Calculated properties

DFT (r2SCAN) gives P atom migration along the coincidence-matched Ir(111)/TiN(111) heterointerface with N-terminated TiN (16:13 surface unit cells, twist angle 13.9°, in-plane strain in TiN of 0.8% and 0.8%) (remark: this method missed its lab check; an idealized interface) a P_Ir–V_Ir pair migration barrier along [-101] of 2.28 eV, a P_Ir–V_Ir pair migration barrier along [1-21] of 2.28 eV, an E_m(P_i) along [-101], interstitial or interstitialcy of 1.49 eV and an E_m(P_i) along [1-21], interstitial or interstitialcy of 1.49 eV.